Calculated properties

compound & space group & system & functional & remark & result \\
\hline
ferroelectric orthorhombic HfO$_2$ & - & nitrogen substitutional on oxygen, O site surrounded by 4 Hf atoms averaging 2.18 Å away, m$_{tot}$(q = +5) = 0 μB, m$_{tot}$(q = +4) = 1 μB, q = +4 not in its ground-state configuration & DD-r²SCAN & it has rearranged away from the named sites; one charge is never the lowest (negative U); an unsure charge correction; the carrier changes its orbital on the way; a lower structure may be missing; such barriers missed their lab check, and real ones can be far lower & Marcus barrier for electron capture in charge state +5 0.24 eV; classical hole capture barrier at charge +4 from the configuration coordinate diagram 2.09 eV; Marcus hole-capture barrier, q = +4 1.33 eV \\
amorphous 1:3:6 indium-gallium-zinc oxide & - & O atom (neighbours Zn at 1.90 Å (which has 2 O), In at 2.07 Å (5 O), In at 2.13 Å (5 O); 3.03 Å from the defect) at an O vacancy holding one H (charge 0; as H on metal; the missing O was bonded to 1 Ga and 3 Zn; nearest metals Zn at 1.5 Å, Zn at 1.9 Å, Zn at 2.3 Å, Ga at 2.5 Å and In at 3.6 Å) & r2SCAN & a learned potential made the glass; it may ionize in a larger cell; this form is never the stable one in HSE06 & N$_s$↑ − N$_s$↓ in the atom's PAW sphere 0.006 electrons; p spin population ρ$_p$ inside the atom's PAW sphere 0.039 electrons \\
free-standing wurtzite (P6_3mc) ZnO(0001) slab with 6 cation layers & - & 2×2 supercell, 1 NH$_2$⁻ adsorbed on the positive surface and as many H⁺ on the negative surface per 36 Å² cell & r²SCAN on r²SCAN+rVV10 geometries & not checked against measurements; unsure, as the film's gap is nearly or fully closed in r2SCAN+rVV10; includes the effect of the field from its faces' net charge; the bare film is only metastable & NH$_3$ adsorption energy per pair of charges placed on the faces, relative to the clean slab (negative if exothermic) -3.375 eV \\
beta-CSi & - & pair made of a phosphorus substitutional on silicon and the silicon vacancy, energetically preferred configuration in each charge state & r2SCAN & not checked against measurements & lowest diagonal component of the elastic dipole tensor in its principal axes, for charge state -1 and a Fermi level at the valence band edge (positive if it swells the crystal) -3.2 eV; elastic dipole P$_{mid}$ (intermediate eigenvalue, positive for outward expansion of the crystal), charge -1, E$_F$ = VBM -2.8 eV; P$_{max}$(q = -1, E$_F$ = E$_{VBM}$), largest eigenvalue of the elastic dipole tensor (positive = expansion) 5.5 eV \\
reaction Al(N(CH3)2)* → Al* + N(CH3)2* on Al-terminated D023-ZrAl3(110) & - & - & RPBE//rev-vdW-DF2 & the barrier may be too low, as DFT didn't follow the whole path & E$_a$ from the adsorbed reactant 0.48 eV \\
inward diffusive transport of fluorine at the stepped (211)-oriented Ir surface & - & 5.5 at./nm² of adsorbed F (4 per simulation cell), surface-to-subsurface migration of the weakest-bound atom between its most stable sites, final depth up to 2.15 Å, others as surface spectators & RPBE + harmonic transition-state theory on rescaled rev-vdW-DF2 geometries and vibrations & not checked against measurements; the saddle leads to a state with a displaced host atom & log₁₀(k/s⁻¹) at 200 °C -41.0; log₁₀(k/s⁻¹) at 300 °C -31.7; log₁₀(k/s⁻¹) at 400 °C -25.1 \\
a-InGaO (In:Ga = 1:5) & - & O atom (bonded to 1 In and 2 Ga; 2.54 Å from the defect) at an O vacancy (charge 0; the missing O was bonded to 3 Ga; nearest metals Ga at 1.9 Å, Ga at 2.2 Å, Ga at 2.4 Å, Ga at 2.6 Å and Ga at 3.9 Å) & r2SCAN & such values missed their lab check; a learned potential made the glass & ¹⁷O C_Q 5.90 MHz; quadrupolar asymmetry 0.27 \\
clean Ru(0001) + 15.9 Cl/nm² & - & recoil ejection of Cl from the surface, single trajectory, topmost Cl bonded to 1 surface Ru atom and given 3.496 eV of kinetic energy along the outward normal, 0.76 nm² supercell, T = 0 K & r²SCAN molecular dynamics & - & site-projected magnetic moment of the Cl (atomic spheres) at 174.78 fs 0.61 Bohr magnetons \\
single adatom of Ta at a step of type A (square microfacet) on Hf(0001) & - & - & RPBE & the same calculation in r2SCAN+rVV10 missed its lab check on barriers; functionals disagree on its spin; the slab's magnetism may be an artefact & E$_d$ for hopping along the lower side of the step edge 0.860 eV; activation energy for hopping down over the step edge, starting at the upper edge 1.821 eV; downhill exchange barrier at the step, from the upper edge 0.449 eV \\
glassy SiO$_2$ of low density & - & reaction Si-O + H2 → Si-H + H-O of one molecule with one Si-O bond, single 1.62 Å bond picked for low TS energy, attacked Si 4-fold coordinated by O, leaving O 2-fold coordinated by Si, bond angle at that O 129° & transition-state theory on r²SCAN+rVV10 & not checked against measurements; the glass is a bond-switching model; no tunnelling or back reaction & decadic logarithm of the kinetic prefactor in s⁻¹ with the zero-point vibrational term at 900 °C 8.6 \\
unterminated amorphous Al$_2$O$_3$ & - & one impact of a neutral 25 eV Ar atom, incident along the normal, aimed at a point 0.1 Å from the middle of the widest gap between the top atoms, trajectory axis 0.60 Å from O sitting 1.6 Å below the top and 1.78 Å from Al sitting 1.7 Å below the top, slab temperature 0 K, depth below the host's uppermost atom (above it counts as negative) & r²SCAN molecular dynamics & the total energy wasn't well conserved; one trajectory, not a mean; a learned potential made the glass & lattice kinetic energy of the slab at time 45.1 fs 8.48 eV; lattice kinetic energy of the slab at time 86.9 fs 9.97 eV; lattice kinetic energy of the slab at time 137.7 fs 8.29 eV; lattice kinetic energy of the slab at time 173.8 fs 9.47 eV; lattice kinetic energy of the slab at time 189.9 fs 9.57 eV; lattice kinetic energy of the slab at time 221.6 fs 8.32 eV \\
tetragonal N$_5$Ta$_4$ & I4/m, No. 87 & Be$_{\mathrm{i}}$ diffusion & optB86b-vdW on r²SCAN geometries & not checked against measurements; a lower path may be missing & diffusion barrier along [001] 4.74 eV; upper bound on the 3D migration barrier 4.81 eV; highest saddle-point energy along the Be diffusion path relative to bulk Be 5.35 eV \\
ScF$_3$(100), fivefold site & - & ligand transfer F* + SiCl(CH3)3 → Cl* + SiF(CH3)3, which hands Cl to a top Sc atom (originally bonded to 5 F), in-plane supercell area: 1.62 nm2 & HSE06-D3(BJ)//r²SCAN+rVV10 & r2SCAN+rVV10 missed its lab check on barriers; a more strongly bound state lies off this path & max_(i<j) (E$_j$ − E$_i$) along the reaction path, including desorption 0.93 eV \\
H_i near the m-HfO$_2$(001)/a-SiO$_2$ interface & - & 0.2 Å into the amorphous SiO2 from interface 2, bonded to 1 O at charge +2, bonded to 1 Hf + 1 Si at charge -1, Fermi level at the VBM of monoclinic HfO2, against H2 molecules & HISS & one site in one model; not checked against measurements & ΔH$_f$ (q = +2) -3.68 eV; ΔH$_f$ (q = +1) -3.56 eV; ΔH$_f$ (q = -1) 6.12 eV \\
HBr/Cu(110), clean surface & - & coverage 0.93 per nm², reacted: split into Br (on Cu) and H (on Cu), 1 Br-H bond opened & rev-vdW-DF2 & the same calculation in r2SCAN+rVV10 missed its lab check & reactive adsorption energy from the gas (negative if exothermic) -1.78 eV \\
hydrogen–vacancy complex (one H in V_O) in amorphous InGaZnO$_4$ quenched at a rate of 270 K ps⁻¹ & - & - & HSE06 (relaxed in HSE06) & a learned potential made the glass; not checked against measurements; the RPA puts such levels lower in energy; some of its traps are shallow in r2SCAN, and may ionise in a larger cell; leaves out sites that trap nothing; at some sites another trap is over 1 eV lower & standard deviation among sites of the charge-state transition level (+1/-1), after any energetically downhill hop in either charge state 0.30 eV \\
SiHCl3 adsorbed on Ru/Si-terminated CsCl-type RuSi(110) precovered with 7.2 Cl per nm² & - & 0.97 nm² cell & rev-vdW-DF2 & this method missed its lab check on clean surfaces & adsorption energy E$_{ads}$ (negative = bound) -0.38 eV \\
inward diffusion of N at the ferromagnetic Ni(111) surface & - & the most weakly bound atom of an adsorbed layer of 4.2 N atoms/nm² (2 per cell), with the others left on the surface, from its most stable site on the surface to that up to 2.15 Å deep & RPBE + harmonic transition-state theory on rescaled rev-vdW-DF2 geometries and vibrations & not checked against measurements; the saddle leads to a state with another adatom moved & log₁₀(k/s⁻¹) at 200 °C 0.6; log₁₀(k/s⁻¹) at 300 °C 2.8; log₁₀(k/s⁻¹) at 400 °C 4.4 \\
NTi & Fm$\bar{3}$m, No. 225 & ordered alloy formed by replacing 1 out of every 8 Ti atoms with V, neutral Ti7VN8 cell of symmetry Fm-3m & RPBE & - & mean lattice parameter ⟨a⟩ (host-cell basis) 4.261 Å \\
bare W(110) slab & - & O atom (in C4H10AlO; bonded to C and Al, and to W of the surface) of the adsorbed product of the step AlMe2(OiPr) → AlMe(OiPr)* + Me*, at a coverage of 0.88/nm² & PBEsol ΔSCF on r²SCAN+rVV10 geometries & its lab check passed, but had no case like this; the product may have lower forms & O 1s BE (vs. E$_F$, one-point calibration to experiment) 531.82 eV \\
shorted FeCAP made of (001)-oriented Pca21 HfO$_2$ and Pt(110) electrodes & - & 8 cation planes thick, fcc Pt strained to fit the film, abrupt single-domain model, polarization counted from cubic fluorite, polarized from bottom to top, with one O moved from the film's outermost layer into the electrode at the bottom interface, one per 79 Å², neutral cell & r²SCAN+rVV10 & this method missed its lab check; the electrode is strained by up to 6.2%; an electrode reconstructed; the defect may be spread over several sites; includes a change in the film far from the defect & energy to transfer that O atom into the electrode 2.70 eV \\
otherwise adsorbate-free GaSb(110) surface & - & reaction H2(g) + CH3* → H* + CH4(g) (exchange with a surface group; the molecule's H atom bonds to the surface group's C atom, and the rest of the molecule stays on the surface) at a surface Ga atom, neighbouring Sb atom carrying H, lateral cell area 1.58 nm² & transition-state theory on r²SCAN+rVV10 & not checked against measurements & log10 r (r in s⁻¹ per free site), from the gas phase at 1 Torr and 400 °C -7.0; log10 r (r in s⁻¹ per free site), from the gas phase at 1 Torr and 550 °C -5.1; log10 r (r in s⁻¹ per free site), from the gas phase at 1 Torr and 700 °C -3.8 \\
bare (10$\bar{1}$0) surface of AlN & - & ordered monolayer of the carboxylic acid C13H26O2 (R-COOH → RCOO* + H*, R = dodecyl, H* on a surface anion) & rev-vdW-DF2 & not checked against measurements; a small difference, which magnifies errors & differential reaction energy per molecule from 2.59 to 3.24 molecules/nm² (negative = favorable) -5.8 eV; differential reaction energy per molecule from 3.24 to 4.32 molecules/nm² (negative = favorable) -3.2 eV \\
monoclinic Al$_7$N$_8$Sc & Cm, No. 8 & selenium substitutional on nitrogen, ordered alloy, Wyckoff position 2a, coordinated by 4 Al at an average distance of 1.94 Å & r2SCAN & - & Bader charge of the Se atom in charge state +1 -1.67 e \\